Calculated properties

Task: estimate the DFT (PBE) result for SrCaVO4 in I4mm (remark: doubtful: it includes the strain energy of another functional's geometry).
Answer: formation energy per atom -2.89 eV atom⁻¹

Task: estimate the DFT (PBEsol) result for RhPt2Ni in P3m1 (remark: doubtful: it includes the strain energy of another functional's geometry).
Answer: formation energy per atom 0.07 eV atom⁻¹

Task: estimate the DFT (r2SCAN) result for Lu4AlNbO10 in Cc (remark: doubtful: it includes the strain energy of another functional's geometry).
Answer: formation energy per atom -3.49 eV atom⁻¹

Task: estimate the DFT (PBEsol) result for AsNbS4 in Cm (remark: doubtful: it includes the strain energy of another functional's geometry).
Answer: formation energy per atom -0.51 eV atom⁻¹

Task: estimate the BLYP result for Pb2ZrTiO6 (lead zirconate titanate 50/50) in P4mm (remark: doubtful: it relaxed to a cell whose proportions differ from the given one's by over 8%).
Answer: formation energy per atom -2.66 eV atom⁻¹

Q: What does PBE+U give for Co5B3O9F in Cm?
A: The formation energy per atom is -2.01 eV atom⁻¹.

Q: What does PBE+U give for Ca3CoCrO6 in R-3c?
A: The formation energy per atom is -2.62 eV atom⁻¹.

Task: estimate the DFT (PBEsol) result for Mg4Se3Te in P3m1.
Answer: formation energy per atom -1.11 eV atom⁻¹

Task: estimate the MACE-MPA-0 (machine-learned potential) result for ZrHfO4 in Cmmm.
Answer: formation energy per atom -3.59 eV atom⁻¹

Q: What does PET-OMat-S (machine-learned potential) give for Bi2SbS3 in P-3m1?
A: The formation energy per atom is -0.05 eV atom⁻¹.

Q: What does DFT (r2SCAN) give for AuGaSeTe in I212121?
A: The formation energy per atom is -0.31 eV atom⁻¹.

Q: What does DFT (LDA) give for ZnSnO2 in P4mm?
A: The formation energy per atom is -1.35 eV atom⁻¹.

Task: estimate the SevenNet-l3i5+D3(BJ) (machine-learned potential) result for CaSnO2 in P4mm.
Answer: formation energy per atom -2.02 eV atom⁻¹

Task: estimate the PBE+U result for ZnSbCoO4 in P4322.
Answer: formation energy per atom -1.56 eV atom⁻¹

Task: estimate the PET-OMat-S+D3(BJ) (machine-learned potential) result for Cu2HgSiTe4 in Ama2.
Answer: formation energy per atom -0.01 eV atom⁻¹

Q: What does SevenNet-0 (machine-learned potential) give for Ge3Si7 in Cm?
A: The formation energy per atom is -0.01 eV atom⁻¹.